Computed values

Compound  Space group  Case  Functional  Remark  Result
Au₅Cu₃Sn₈  P3m1, #156  Pb dopant on a Sn site (Pb_Sn) (site 6 of 8), site fraction 1/24  rev-vdW-DF2  doubtful: it includes the strain energy of another functional's geometry  substitution energy 0.30 eV
TaOsSb  -  (110)-cut slab, around 13 Å in thickness, indices relative to the ordered structure's axes, outermost Sb exchanged for As  DFT-PBEsol  -  mean distance to the nearest neighbour 2.582 Å; height between the outermost atoms 10.79 Å; distance from a replaced site to the nearest atom of the rest of the film 2.612 Å
LiUN₂  I4₁/amd, #141  (001) surface plane, 16.5 Å slab  DFT (r2SCAN)  -  surface energy 0.85 J/m2
WRu₁₂  Im3̄, #204  Au dopant on a Ru site (Au_Ru), site fraction 1/24  LAK  -  density of states within about 0.4 eV of the Fermi level 1.033 states/eV per atom
IrNi₂  I4/mmm, #139  Pt dopant on an Ir site (Pt_Ir), Pt doping level: 20%  OFR2  -  density of states within about 0.4 eV of the Fermi level 1.625 states/eV per atom; spin polarisation near the Fermi level -10.73 %
MgCu₂  P6₃/mmc, #194  neutral Mg monovacancy (V_Mg), 36-atom host supercell  r²SCAN-L  -  density of states within about 0.4 eV of the Fermi level 0.379 states/eV per atom
In6N2P3As  P3m1  -  WC  -  calculated gap between filled and empty levels 0.000 eV
Cs₂NiCl₅  I4mm, #107  (100) surface plane, 18.0 Å slab  hybrid DFT (HSE06)  -  net moment 0.12 μB/atom
MgZr₂Mo  P4/mmm, #123  (110) surface plane, 7.2 Å slab  DFT-PBEsol  -  surface energy 1.75 J/m2
K₂CuO₂  I4/mmm, #139  -  SevenNet-0 (machine-learned potential)  without LO-TO splitting  top optical phonon 728 cm-1
MgZrSb₂  P3̄m1, #164  (101̄0) surface plane, 14.1 Å slab  DFT (LDA)  doubtful: it includes the strain energy of another functional's geometry  surface energy 0.97 J/m2
L21 Ni₂CuSb  -  (110) surface plane, 8.3 Å slab  r²SCAN+rVV10  -  density of states within about 0.2 eV of the Fermi level 0.669 states/eV per atom
MgIn2  Cm  (010) surface, 8.4 Å film  DFT-PBEsol  -  surface energy 0.59 J/m2
HfPtNiZn  I4̄m2, #119  neutral Hf-on-Pt antisite defect (Hf_Pt), vs. pure elements, 32 atoms/cell  hybrid DFT (HSE06)  doubtful: it includes the strain energy of another functional's geometry  defect formation energy 4.09 eV
Ca₃InO  Pm3̄m, #221  -  GAM  -  density of states within about 0.4 eV of the Fermi level 0.483 states/eV per atom
ordered InP₀.₄Sb₀.₆  Cm, #8  neutral P monovacancy (V_P) (site 1 of 2), 40-atom host supercell  r²SCAN+D4  doubtful  net spin moment of the cell 0.303 μB; largest spin moment on one atom 0.022 μB
Cd5HgSe3Te3  P3m1  P substituting for Se (site 1 of 3), 1 in 9  PET-OMAD-S (machine-learned potential)  -  substitution energy 1.58 eV
wurtzite-stannite Cu₂HgSiS₄  -  Au dopant on a Si site (Au_Si), site fraction 1/4  hybrid DFT (HSE06)  doubtful: the run may have ended in a false, metastable or unconverged electronic or spin state  substitution energy 4.67 eV
Fe₅Ga₂Al  I4/mmm, #139  -  hybrid DFT (HSE06)  -  density of states within about 0.4 eV of the Fermi level 0.263 states/eV per atom; spin polarisation near the Fermi level -13.99 %; largest spin moment on one atom 2.842 μB
PtAu4  I4/m  -  hybrid DFT (HSE06)  -  density of states within about 0.2 eV of the Fermi level 0.256 states/eV per atom
Sn2Se3  P-3m1  sheet, 1 layer  r²SCAN+D3(BJ)  -  work function 5.05 eV
ScPd₂AgGa₂  P3̄m1, #164  (112̄0) surface plane, 8.8 Å slab  MACE-MPA-0 (machine-learned potential)  -  surface energy 1.09 J/m2
Sc₃IrO  R3̄c, #167  (101̄0) surface plane, 5.3 Å slab  r²SCAN+D3(BJ)-ATM  -  density of states within about 0.2 eV of the Fermi level 0.716 states/eV per atom
Mn2AgAl3  P4/mmm  neutral Ag-on-Al antisite (next to 4 Ag, 4 Al and 4 Mn), 24-atom cell, from the pure elements  r²SCAN+rVV10  doubtful: it includes the strain energy of another functional's geometry  defect formation energy 0.64 eV
Ag₈In₂Sn  P1̄, #2  neutral Sn-on-In antisite defect (Sn_In), vs. pure elements, 33 atoms/cell  DFT-PBEsol  -  defect formation energy 0.18 eV
FePtCu₂  I4̄m2, #119  neutral Pt-on-Cu antisite defect (Pt_Cu) (site 1 of 2), 32-atom host supercell  DFT (r2SCAN)  doubtful  net spin moment of the cell 29.27 μB
Zr4AuN3  P63/mmc  neutral Au vacancy, 48-atom cell  mBEEF  -  density of states within about 0.4 eV of the Fermi level 0.414 states/eV per atom
Ta₈Co  I4/mmm, #139  -  PET-OMat-S (machine-learned potential)  -  shear modulus (Hill average) 48.87 GPa; Young's modulus (Hill average) 135.1 GPa; elastic constant C11 262.8 GPa; elastic constant C12 152.7 GPa; elastic constant C13 160.2 GPa; elastic constant C33 257.1 GPa
Ti₃Cu₂  I4/mmm, #139  -  BEEF-vdW  -  density of states within about 0.2 eV of the Fermi level 1.090 states/eV per atom
LaCu₃P₂  C2/m, #12  (100) surface plane, 6.6 Å slab  DFT (r2SCAN)  -  density of states within about 0.2 eV of the Fermi level 0.349 states/eV per atom
InGa₅Te₃Se₃  Cm, #8  free-standing 2D crystal, 1 monolayer  HISS  doubtful  electron affinity 3.26 eV
MgLaSn  P4/nmm, #129  neutral Mg-on-Sn antisite defect (Mg_Sn), 24-atom host supercell  hybrid DFT (HSE06)  -  density of states within about 0.4 eV of the Fermi level 0.638 states/eV per atom